First-principles data

gaseous C2N2, name: cyanogen; ωB97M-V//ωB97X-D3(BJ); N 2p character of the added electron's orbital in the geometry-optimised anion: 60 %; C 2p character of the added electron's orbital in the geometry-optimised anion: 30 %; C 2s character of the added electron's orbital in the geometry-optimised anion: 6 %; RMS radius of the excess-electron orbital in the relaxed anion: 1.9 Å